First-principles data

Compound & Symmetry & Theory & Vzz at the Ti nucleus [×10²¹ V/m²] & η of the EFG at Ti & Magnitude of e²qQ/h at the Ti site [MHz] & Highest NQR transition frequency for Ti [MHz] & Vzz at the Mn nucleus [×10²¹ V/m²] & η of the EFG at Mn \\
\hline
Ti2Mn3Al & P63/mmc, hexagonal & DFT (r2SCAN) & -0.98 & 0.85 & 5.82 & 1.15 & -3.03 & 0.18 \\